Computed values

gas-phase ligand exchange WH2Cp2 + Al(N(CH3)2)3 → WH(N(CH3)2)Cp2 + AlH(N(CH3)2)2 by ωB97X-D3(BJ) -> W–H interatomic distance for the bond that reacts in the first reactant 1.70 Å, Mayer bond order of the reacting W-H bond in the first reactant 0.90, Hirshfeld partial charge on the W atom of the first reactant 0.17 e, internuclear distance of the reacting Al–N bond in the second reactant 1.78 Å, Mayer bond order of the reacting Al-N bond in the second reactant 1.11, net atomic charge of Al in the second reactant from Hirshfeld analysis 0.58 e
the gas-phase ligand exchange W((CH3)3CN)2(N(CH3)2)2 + BH3 → WH((CH3)3CN)2(N(CH3)2) + BH2N(CH3)2 by ωB97X-D3(BJ) -> W-H bond length in the first product (bond formed by the reaction) 1.73 Å, Mayer bond order of the first product's new tungsten–hydrogen bond 0.99, partial atomic charge (Hirshfeld) on W in product 1 0.55 e, r_B–N (new bond in product 2) 1.39 Å, Mayer bond order of the second product's new boron–nitrogen bond 1.45, Hirshfeld charge on B in the second product 0.10 e